First-principles data

triclinic La4Lu3ScO12 in P-1 by HSE06 hybrid DFT -> calculated band-gap energy 6.14 eV
rhombohedral GeSi6C in R3m, +2.4% uniaxial strain along [1-100] by r2SCAN+SOC -> calculated band-gap energy 0.00 eV